Mn–Ni pair (neutral atoms, isolated), lowest state identified, atoms colliding head-on, vs. initial relative kinetic energy / scalar-relativistic ωB97M-V (remark: not checked against measurements) / closest-approach distance at 1 eV 1.770 angstrom / closest-approach distance at 3 eV 1.611 angstrom / closest-approach distance at 10 eV 1.394 angstrom / closest-approach distance at 30 eV 1.162 angstrom / closest-approach distance at 100 eV 0.921 angstrom / closest-approach distance at 300 eV 0.712 angstrom
an isolated pair of neutral Ag and Pb atoms, lowest electronic state found, head-on collision, by centre-of-mass energy / scalar-relativistic Hartree-Fock (remark: not checked against measurements; lacks spin-orbit coupling, which matters here) / closest-approach distance at 1 eV 2.262 angstrom / closest-approach distance at 3 eV 2.079 angstrom / closest-approach distance at 10 eV 1.820 angstrom / closest-approach distance at 30 eV 1.567 angstrom / closest-approach distance at 100 eV 1.286 angstrom
B–Cl pair (neutral atoms, isolated), lowest state identified, atoms colliding head-on, vs. initial relative kinetic energy / scalar-relativistic ωB97M-V (remark: not checked against measurements) / closest-approach distance at 1000 eV 0.2894 angstrom / closest-approach distance at 3000 eV 0.1617 angstrom
As–Bi pair (neutral atoms, isolated), lowest state identified, atoms colliding head-on, vs. initial relative kinetic energy / scalar-relativistic ωB97M-V (remark: not checked against measurements; lacks spin-orbit coupling, which matters here) / closest-approach distance at 1 eV 1.911 angstrom / closest-approach distance at 3 eV 1.839 angstrom / closest-approach distance at 10 eV 1.680 angstrom / closest-approach distance at 30 eV 1.467 angstrom / closest-approach distance at 100 eV 1.192 angstrom
an isolated pair of neutral Ar atoms, lowest electronic state found, head-on collision, by centre-of-mass energy / scalar-relativistic r2SCAN (remark: this method missed its lab check on noble gases' repulsion below 80 eV) / closest-approach distance at 1 eV 2.432 angstrom / closest-approach distance at 3 eV 2.119 angstrom / closest-approach distance at 10 eV 1.746 angstrom / closest-approach distance at 30 eV 1.364 angstrom / closest-approach distance at 100 eV 0.986 angstrom / closest-approach distance at 300 eV 0.717 angstrom
an isolated pair of neutral Be atoms, lowest electronic state found, head-on collision, by centre-of-mass energy / scalar-relativistic LDA (remark: not checked against measurements) / closest-approach distance at 1 eV 1.604 angstrom / closest-approach distance at 3 eV 1.384 angstrom / closest-approach distance at 10 eV 1.037 angstrom / closest-approach distance at 30 eV 0.681 angstrom / closest-approach distance at 100 eV 0.4268 angstrom / closest-approach distance at 300 eV 0.2615 angstrom
Kr–W pair (neutral atoms, isolated), lowest state identified, atoms colliding head-on, vs. initial relative kinetic energy / scalar-relativistic PBE0 (remark: not checked against measurements; lacks spin-orbit coupling, which matters here) / closest-approach distance at 1 eV 2.417 angstrom / closest-approach distance at 3 eV 2.099 angstrom / closest-approach distance at 10 eV 1.765 angstrom / closest-approach distance at 30 eV 1.489 angstrom / closest-approach distance at 100 eV 1.187 angstrom
an isolated pair of neutral Be and Xe atoms, lowest electronic state found, head-on collision, by centre-of-mass energy / scalar-relativistic CCSD(T) (remark: not checked against measurements) / closest-approach distance at 1000 eV 0.3823 angstrom / closest-approach distance at 3000 eV 0.2369 angstrom
an isolated pair of neutral Cl and Cu atoms, lowest electronic state found, head-on collision, by centre-of-mass energy / scalar-relativistic CCSD(T) (remark: not checked against measurements) / closest-approach distance at 1000 eV 0.491 angstrom / closest-approach distance at 3000 eV 0.3276 angstrom
an isolated pair of neutral F and Ne atoms, lowest electronic state found, head-on collision, by centre-of-mass energy / scalar-relativistic Hartree-Fock (remark: not checked against measurements) / closest-approach distance at 1 eV 1.735 angstrom / closest-approach distance at 3 eV 1.488 angstrom / closest-approach distance at 10 eV 1.215 angstrom / closest-approach distance at 30 eV 0.904 angstrom / closest-approach distance at 100 eV 0.646 angstrom / closest-approach distance at 300 eV 0.4664 angstrom
an isolated pair of neutral Ca and Zr atoms, lowest electronic state found, head-on collision, by centre-of-mass energy / scalar-relativistic Hartree-Fock (remark: not checked against measurements) / closest-approach distance at 1 eV 2.487 angstrom / closest-approach distance at 3 eV 2.140 angstrom / closest-approach distance at 10 eV 1.735 angstrom / closest-approach distance at 30 eV 1.409 angstrom / closest-approach distance at 100 eV 1.081 angstrom / closest-approach distance at 300 eV 0.820 angstrom
O–As pair (neutral atoms, isolated), lowest state identified, atoms colliding head-on, vs. initial relative kinetic energy / scalar-relativistic CCSD(T) (remark: not checked against measurements) / closest-approach distance at 1 eV 1.280 angstrom / closest-approach distance at 3 eV 1.242 angstrom / closest-approach distance at 10 eV 1.152 angstrom / closest-approach distance at 30 eV 1.017 angstrom / closest-approach distance at 100 eV 0.819 angstrom / closest-approach distance at 300 eV 0.603 angstrom
N–Cr pair (neutral atoms, isolated), lowest state identified, atoms colliding head-on, vs. initial relative kinetic energy / scalar-relativistic r2SCAN (remark: not checked against measurements) / closest-approach distance at 1000 eV 0.3501 angstrom / closest-approach distance at 3000 eV 0.2166 angstrom
He–Co pair (neutral atoms, isolated), lowest state identified, atoms colliding head-on, vs. initial relative kinetic energy / scalar-relativistic LDA (remark: not checked against measurements) / closest-approach distance at 1 eV 1.284 angstrom / closest-approach distance at 3 eV 1.122 angstrom / closest-approach distance at 10 eV 0.933 angstrom / closest-approach distance at 30 eV 0.742 angstrom / closest-approach distance at 100 eV 0.526 angstrom / closest-approach distance at 300 eV 0.3616 angstrom
Pd–Ir pair (neutral atoms, isolated), lowest state identified, atoms colliding head-on, vs. initial relative kinetic energy / scalar-relativistic r2SCAN (remark: not checked against measurements) / closest-approach distance at 300 eV 0.966 angstrom / closest-approach distance at 1000 eV 0.736 angstrom / closest-approach distance at 3000 eV 0.542 angstrom
Ne–Rh pair (neutral atoms, isolated), lowest state identified, atoms colliding head-on, vs. initial relative kinetic energy / scalar-relativistic LDA (remark: not checked against measurements) / closest-approach distance at 1000 eV 0.4806 angstrom / closest-approach distance at 3000 eV 0.315 angstrom
As–Au pair (neutral atoms, isolated), lowest state identified, atoms colliding head-on, vs. initial relative kinetic energy / scalar-relativistic LDA (remark: not checked against measurements) / closest-approach distance at 1 eV 1.778 angstrom / closest-approach distance at 3 eV 1.714 angstrom / closest-approach distance at 10 eV 1.578 angstrom / closest-approach distance at 30 eV 1.392 angstrom / closest-approach distance at 100 eV 1.152 angstrom / closest-approach distance at 300 eV 0.924 angstrom
Re–Au pair (neutral atoms, isolated), lowest state identified, atoms colliding head-on, vs. initial relative kinetic energy / scalar-relativistic CCSD(T) (remark: not checked against measurements; lacks spin-orbit coupling, which matters here; less sure, as one determinant describes the pair poorly) / closest-approach distance at 3 eV 1.958 angstrom / closest-approach distance at 10 eV 1.761 angstrom
Fe–Kr pair (neutral atoms, isolated), lowest state identified, atoms colliding head-on, vs. initial relative kinetic energy / scalar-relativistic PBE0 (remark: not checked against measurements) / closest-approach distance at 1000 eV 0.572 angstrom / closest-approach distance at 3000 eV 0.3963 angstrom
Ag–Cs pair (neutral atoms, isolated), lowest state identified, atoms colliding head-on, vs. initial relative kinetic energy / scalar-relativistic ωB97M-V (remark: not checked against measurements) / closest-approach distance at 1 eV 2.236 angstrom / closest-approach distance at 3 eV 2.063 angstrom / closest-approach distance at 10 eV 1.796 angstrom / closest-approach distance at 30 eV 1.528 angstrom / closest-approach distance at 100 eV 1.238 angstrom / closest-approach distance at 300 eV 0.992 angstrom
an isolated pair of neutral Mn and Sb atoms, lowest electronic state found, head-on collision, by centre-of-mass energy / scalar-relativistic PBE0 (remark: not checked against measurements) / closest-approach distance at 1 eV 2.008 angstrom / closest-approach distance at 3 eV 1.879 angstrom / closest-approach distance at 10 eV 1.658 angstrom / closest-approach distance at 30 eV 1.404 angstrom / closest-approach distance at 100 eV 1.119 angstrom / closest-approach distance at 300 eV 0.858 angstrom
an isolated pair of neutral As and Rb atoms, lowest electronic state found, head-on collision, by centre-of-mass energy / scalar-relativistic ωB97M-V (remark: not checked against measurements) / closest-approach distance at 1000 eV 0.616 angstrom / closest-approach distance at 3000 eV 0.4306 angstrom
Pd–Os pair (neutral atoms, isolated), lowest state identified, atoms colliding head-on, vs. initial relative kinetic energy / scalar-relativistic PBE0 (remark: not checked against measurements; lacks spin-orbit coupling, which matters here) / closest-approach distance at 1 eV 1.887 angstrom / closest-approach distance at 3 eV 1.806 angstrom / closest-approach distance at 10 eV 1.639 angstrom / closest-approach distance at 30 eV 1.430 angstrom / closest-approach distance at 100 eV 1.183 angstrom
Zn–Rh pair (neutral atoms, isolated), lowest state identified, atoms colliding head-on, vs. initial relative kinetic energy / scalar-relativistic r2SCAN (remark: not checked against measurements) / closest-approach distance at 1000 eV 0.613 angstrom / closest-approach distance at 3000 eV 0.4418 angstrom